Simulation summary

r2SCAN meta-GGA gives LiMgAlSe3 [Cm] a bulk modulus B of 42 GPa.
r2SCAN meta-GGA predicts that Ba$_{2}$YBiO$_{6}$ [C2/m, No. 12] has a mass density of 6.99 g/cc, a signed distance to the hull of all other phases (positive above) of -92 meV/atom and an atomization energy per atom of 5.41 eV/atom.